Computed values

amorphous InGaZnO4 (a-InGaZnO4), O atom (bonded to 3 In; 3.41 Å from the defect) at an O vacancy holding two H (charge 0; as two H on metals; the missing O was bonded to 2 Ga and 1 Zn; nearest metals Ga at 1.9 Å, Zn at 2.1 Å, Ga at 2.5 Å, Ga at 3.1 Å and Zn at 3.4 Å) by HSE06 on r²SCAN geometries (remark: such values missed their lab check; a learned potential made the glass) => quadrupole coupling C_Q of ¹⁷O 5.08 MHz